DFT results

We ran GGA-PBE on PtCoGeSi in Pmn21 and found that its V/N is 14 A^3/atom.
We ran GGA-PBE on BiSnCu2 in P-6m2 and found that its a-axis length is 4.313 Å, its lattice parameter c is 5.157 Å, its theoretical density is 9.089 g cm⁻³ and its average nearest-neighbor distance is 2.656 Å.
When AlGaIn2O4 in P-3m1 is calculated with GGA-PBEsol, the ΔH_f is -1.9 eV atom⁻¹.
We ran GGA-PBEsol on TiHfSnPbO6 in F-43m and found that its m_h* (harmonic average over directions) is 0.398 m_e.